Calculated properties

Formula & Symmetry & Method & Voigt–Reuss–Hill shear modulus [GPa] & E$_{VRH}$ [GPa] & Stiffness matrix element C11 [GPa] & Stiffness matrix element C12 [GPa] & Stiffness matrix element C13 [GPa] & Stiffness matrix element C33 [GPa] \\
\hline
La2ZnO2 & I4/mmm & PET-OMat-S (machine-learned potential) & 24.00 & 61.70 & 95.26 & 41.74 & 29.45 & 57.93 \\